Computed values

HSE gives a Sn_i^{0} center in SrZnGa2Sn in Imm2 (25-site supercell, all Δμ = 0 relative to the elemental phases) (remark: doubtful: it includes the strain energy of another functional's geometry) a formation energy of 3.44 eV.
GGA-PBEsol predicts that the (11-20) face of Pb3CdS2Se2 in R-3m (thickness t = 6.2 Å) has an electron affinity of 4.44 eV.
r2SCAN+SOC gives the (111) surface of AuAg3In8 in Pm-3m (3.8 Å film) (remark: doubtful: it includes the strain energy of another functional's geometry) an E_surf of 0.56 J/m2.
BLYP predicts that an Ag_Mg center in Mg4Bi3 in I-43d (Ag doping level: 6.25%) has an average DOS within approximately ±0.4 eV of the Fermi level of 0.313 states/eV per atom.